* tetragonal Li4Al3GaSe8 (I-4m2, No. 119): PET-MAD-S 1.6 (machine-learned potential) polycrystalline shear wave velocity 2.418 km s⁻¹, Debye temperature derived from elastic moduli 282.0 K